Formula	Symmetry	Functional	Result
MgPd₆P	R-3	r2SCAN	bulk resistivity times mean free path along the axis where the product is largest 12.2 ×10⁻¹⁶ Ω m²
FrGdSe₂	R-3m	r2SCAN+rVV10	Fr-site Vzz -37.6 ×10²¹ V/m²; η of the EFG at Fr 0.00; Gd-site Vzz 3.83 ×10²¹ V/m²; η of the EFG at Gd 0.01; magnitude of the Gd quadrupole coupling constant 117 MHz; frequency of the uppermost Gd NQR line 58.7 MHz